First-principles data

α-cristobalite SiO₂(101) surface with 4.9 single silanol groups/nm², reaction O-AlMe2* + tBuOH → O-AlMe(OtBu)* + CH4 (co-reactant's ligand exchange; following O-H* + AlMe3 → O-AlMe2* + CH4; the grafted Al is bonded to one O and one OH of the surface), 1.63 nm² cell / r2SCAN+rVV10 (remark: charges from the smooth valence density) / q_Bader(reacting Al) at the TS 2.39 e / q_Bader(reacting C) at the TS -0.79 e
otherwise clean AlAs(110) surface, reaction CH3* + H* → CH4(g) (recombinative desorption) at two top atoms that face each other across a trough (Al-CH3 and As-H), 1.36 nm² cell / r2SCAN+rVV10 (remark: charges from the smooth valence density) / q_Bader(reacting Al) at the TS 2.02 e / q_Bader(reacting As) at the TS -1.65 e / q_Bader(reacting H) at the TS 0.16 e / q_Bader(reacting C) at the TS -0.69 e